formula & symmetry & case & theory & remark & result & lab value \\
\hline
HfTiSi4 & F222 & (110) surface, 4.3 Å film & DFT (PBE) & - & mean distance to the nearest neighbour 2.476 Å; distance between the film's outermost nuclei 3.097 Å; shortest distance between two atoms 2.407 Å & - \\
ordered GaP0.2As0.8 & R3m, #160 & (11-20) facet, film 8.1 angstroms in thickness & DFT (PBE) & - & electron affinity 3.92 eV & - \\
GeSb2Se2Te2 & - & neutral vacancy on the Se sublattice (next to 3 Sb) in a sheet, 28-atom simulation cell, with respect to the elemental phases & SevenNet-0 (machine-learned potential) & doubtful: it includes the strain energy of another functional's geometry & formation energy 1.33 eV & - \\
ordered Ta0.5Nb0.5N & P-3m1, #164 & (10-10) facet, film 10.1 angstroms in thickness & SevenNet-l3i5 (machine-learned potential) & - & surface energy 1.33 J/m² & - \\
epsilon-GaTe & P-6m2, #187 & - & HSE06@PBE & - & calculated band gap 0.78 eV & GaTe (monoclinic, C2/m): band gap = 1.7 eV \\
TaWTe4 & P-6m2, #187 & Br substitutional on Te (next to 3 W), biaxial ε∥ = -3% on (0001), 6.25% Br & rev-vdW-DF2 & - & lattice constant a 3.496 Å; mean distance from the doped site to its 3 nearest neighbours 2.612 Å & - \\
ordered Hf0.5Zr0.5SiSe0.25S0.75 & I4mm, #107 & - & DFT (PBE) & - & calculated band gap 0.00 eV & - \\
AgP2 & P21/c & (001) surface, 7.1 Å film & PET-OMAD-S (machine-learned potential) & - & surface energy 1.08 J/m² & - \\
SnSi2 & P3m1 & - & r²SCAN+D3(BJ) & doubtful: it includes the strain energy of another functional's geometry & formation energy 0.15 eV per atom & - \\
W2MoSi6 & C222, #21 & (0 0 1) facet, film 19.8 angstroms in thickness & DFT (PBEsol) & - & work function 4.28 eV & - \\
La2HgPbSi2 & Imm2, #44 & (0 1 0) facet, film 9.1 angstroms in thickness & DFT (PBEsol) & - & surface energy 0.73 J/m² & - \\
Pb4SnS5 & C2/m, #12 & - & MACE-MPA-0 (machine-learned potential) & - & volume 26.8 Å³ per atom & - \\
In2B4N3P3 & Cm & - & DFT (PBEsol) & - & volume 11.7 Å³ per atom & - \\
PtFe & - & (110) film, ~8 Å thick, outermost Fe replaced by Ru & DFT-LDA & - & work function 5.56 eV & - \\
ScAlO3 & R32, #155 & neutral vacancy on the O sublattice (next to 2 Al), 40-atom simulation cell, with respect to the elemental phases & SevenNet-l3i5 (machine-learned potential) & - & formation energy 7.81 eV & - \\
ordered In0.5Ga0.5S & R3m, #160 & sheet, layer count 3 & r²SCAN+D4 & doubtful & ionization potential 6.54 eV & - \\
orthorhombic PtSi & - & (0 0 1) facet, film 11.8 angstroms in thickness & DFT (PBEsol) & - & work function 4.77 eV & PtSi (Pnma): work function = 5.4 eV (300 K) \\
BiSbS3 & R3m & - & PBE+D3(BJ) & - & formation energy -0.41 eV per atom & - \\
GeCSi2O8 & P3, #143 & - & DFT (PBE) & - & formation energy -1.98 eV per atom & - \\
ordered In0.5Al0.5As0.5Sb0.5 & P3m1, #156 & (11-20) facet, film 4.3 angstroms in thickness & DFT (PBE) & - & electron affinity 3.49 eV & - \\
VNbO4 & Cmmm, #65 & - & DFT (PBEsol) & - & net magnetic moment 0.31 μB per atom & - \\
Ag3SBr & R3, #146 & Te substitutional on S, sublattice concentration 1/7 & r2SCAN meta-GGA & - & lattice constant a 6.807 Å; lattice constant c 8.486 Å; mean distance from the doped site to its 6 nearest neighbours 2.776 Å; change in volume per atom 1.517 % & - \\
ordered Cd0.5Hg0.5Se0.5Te0.5 & R3m, #160 & - & PW91 & - & formation energy -0.40 eV per atom & - \\
ordered Sc0.5Al0.5N & C2/m, #12 & - & HSE06 hybrid DFT & - & calculated band gap 1.95 eV & - \\